Calculated properties

Si-terminated C49-TiSi2(021) with Br in place of one Si atom 0.3 Å below the surface, a < c < b axis convention, Br leaves the site on relaxation / rev-vdW-DF2 (remark: this method missed its lab check on pure metals; the real surface would probably be partly covered by its own adatoms) / substitution energy of Br for Si (Br referenced to gas-phase HBr minus ½ H2, Si to solid Si): -1.02 eV / segregation energy ΔE_seg referenced to a like site 5.1 Å beneath the surface (negative values favour this site): -3.60 eV
one W atom filling a single Si vacancy 5.0 Å beneath the Si/Ti-terminated (210) facet of TiSi, b < c < a setting / RPBE on rescaled rev-vdW-DF2 geometries (remark: the same calculation in rev-vdW-DF2 missed its lab check on pure metals) / E_f(W_Si) with respect to solid W and Si: 3.12 eV
Zn on Cu's site in amorphous Cu50Zr50, mean over sites / r²SCAN (remark: not checked against measurements; a learned potential made the glass) / E_sub (vs. bulk Zn and bulk Cu): -0.15 eV
Pd-doped ferromagnetic Co(0001) (one Co site substituted, 1.9 Å below the surface) / RPBE on rescaled rev-vdW-DF2 geometries (remark: the same calculation in rev-vdW-DF2 missed its lab check on pure metals) / energy to replace one cobalt atom with palladium, using solid palladium and ferromagnetic solid cobalt as reservoirs: 0.46 eV / segregation energy ΔE_seg referenced to a like site 4.0 Å beneath the surface (negative values favour this site): 0.13 eV
Rh substituting for one Ir atom at a depth of 2.3 Å in Al/Ir-terminated IrAl(110) / RPBE on rescaled rev-vdW-DF2 geometries (remark: the same calculation in rev-vdW-DF2 missed its lab check on pure metals) / E_f(Rh_Ir) with respect to solid Rh and Ir: -0.31 eV / segregation energy ΔE_seg referenced to a like site 4.4 Å beneath the surface (negative values favour this site): -0.06 eV
Sn substituted at the Pd position in non-crystalline Pd80Si20, unweighted average over sites / r²SCAN (remark: not checked against measurements; a learned potential made the glass) / E_sub (vs. bulk Sn and bulk Pd): -0.04 eV
one silver atom incorporated on the scandium sublattice in the outermost plane of the scandium-terminated (010) face of ScSi, lattice parameters c < a < b / rev-vdW-DF2 (remark: this method missed its lab check on pure metals) / E_f(Ag_Sc) with respect to solid Ag and Sc: 1.91 eV / segregation energy ΔE_seg referenced to a like site 4.8 Å beneath the surface (negative values favour this site): -0.61 eV
substitutional H impurity at a lattice site 1.9 Å beneath the (100) surface of Pd, side-of-vacancy site for H, vacancy formation energy included / r²SCAN+rVV10 on rescaled rev-vdW-DF2 geometries (remark: the same calculation in rev-vdW-DF2 missed its lab check on pure metals) / ΔE_sub for H replacing Pd, gas-phase ½ H2 and solid Pd references: 0.50 eV / segregation energy ΔE_seg referenced to a like site 3.9 Å beneath the surface (negative values favour this site): -0.38 eV
palladium replacing one aluminum atom in the outermost layer of the (110) surface of CoAl terminated by aluminum and cobalt / RPBE on rescaled rev-vdW-DF2 geometries (remark: the same calculation in rev-vdW-DF2 missed its lab check on pure metals) / E_f(Pd_Al) with respect to solid Pd and Al: 1.32 eV / segregation energy ΔE_seg referenced to a like site 4.1 Å beneath the surface (negative values favour this site): -0.71 eV
Br-doped ferromagnetic Ni(100) (one Ni site substituted, 1.7 Å below the surface), Br moves off-site on relaxation / rev-vdW-DF2 (remark: this method missed its lab check on pure metals; metastable, as the impurity lies over 1 eV lower away from the site) / formation energy of substitutional Br on the Ni site, with μ_Br from gas-phase HBr − ½ H2 and μ_Ni from ferromagnetic bulk Ni: 2.53 eV / segregation energy ΔE_seg referenced to a like site 5.2 Å beneath the surface (negative values favour this site): -0.03 eV
Pd substituted at the Ti position in non-crystalline Ti47N33O20, unweighted average over sites / r²SCAN (remark: not checked against measurements; a learned potential made the glass) / E_sub (vs. bulk Pd and bulk Ti): 3.44 eV
Pd substituting for one Si atom at a depth of 4.4 Å in Co/Si-terminated CoSi(100) / rev-vdW-DF2 (remark: this method missed its lab check on pure metals; the clean slab may be magnetic) / E_f(Pd_Si) with respect to solid Pd and Si: 2.11 eV